1. Gd2YTaO7 (Cmcm): r²SCAN largest spin magnetic moment in an atom-centered sphere 6.83 Bohr magnetons, relative energy of the lowest-lying non-altermagnetic spin structure (lowest altermagnet taken as zero) -0.9 meV per magnetic atom
2. LaCuAgSn2 (I-4m2): r²SCAN volume-normalised absorption cross-section of a small spherical particle in water over 400–700 nm 16 μm²/μm³, volume-normalised absorption cross-section of a small spherical particle in water over 700–1350 nm 6.5 μm²/μm³